Simulation summary

compound	space group	functional	result
Al$_{5}$PtCa	P4/mmm, no. 123	r²SCAN	distance between the nearest platinum and aluminum atoms 2.56 angstrom; first-neighbor distance r(Al–Al) 2.75 angstrom; distance between the nearest calcium and aluminum atoms 2.98 angstrom
AlTe	C2/m	r²SCAN+rVV10	stiffness coefficient c$_{11}$ 26.7 GPa; stiffness coefficient c$_{12}$ 15.9 GPa; stiffness coefficient c$_{13}$ 10.3 GPa; stiffness coefficient c$_{22}$ 73.7 GPa; stiffness coefficient c$_{23}$ 9.0 GPa; stiffness coefficient c$_{33}$ 54.4 GPa
BiPd$_{4}$Ba$_{2}$Sb$_{3}$	P-4m2, no. 115	r²SCAN+rVV10	calculated band gap 0.0 eV
Al$_{4}$MnCr	P4/mmm, no. 123	r²SCAN	3d orbital population per Cr atom (occupied states) 5.3; mean energy of the filled chromium 3d states measured from the Fermi level -1.98 eV; 3d orbital population per Mn atom (occupied states) 5.9; mean energy of the filled manganese 3d states measured from the Fermi level -2.50 eV; 3p orbital population per Al atom (occupied states) 2.2; mean energy of the filled aluminum 3p states measured from the Fermi level -4.08 eV
PtTa$_{2}$S$_{7}$	C2/m, no. 12	r²SCAN+rVV10	stiffness coefficient c$_{44}$ 52.0 GPa; stiffness coefficient c$_{55}$ 19.2 GPa; stiffness coefficient c$_{66}$ 11.6 GPa; stiffness coefficient c$_{15}$ 1.1 GPa; stiffness coefficient c$_{25}$ -1.3 GPa; stiffness coefficient c$_{35}$ -17.8 GPa
La2Mn2C2N	C2/m	r²SCAN	(ρλ)_max (worst transport axis) 55.5 ×10⁻¹⁶ Ω m²
B1 GaN	-	r²SCAN+SOC	valence-band spin splitting 0.00 meV; spin-splitting parameter α of the valence band 0.00 eV Å; SOC-induced conduction-band spin splitting 0.00 meV; conduction-band spin-splitting coefficient α 0.00 eV Å
Cm$_{3}$SiS$_{6}$Cl	P2$_{1}$, no. 4	r²SCAN	⟨V$_{Bader}$⟩(Cm) 19.3 Å^3; average Bader volume of Si 5.4 Å^3; average Bader volume of S 26.6 Å^3; average Bader volume of Cl 25.5 Å^3